Computed values

SrLaInO4 (strontium lanthanum indium oxide) [#29] by r2SCAN meta-GGA → formation energy from the elements -2.83 eV per atom
MoPd2Si3 (molybdenum palladium silicide) [#26] by r2SCAN meta-GGA → formation energy from the elements -0.50 eV per atom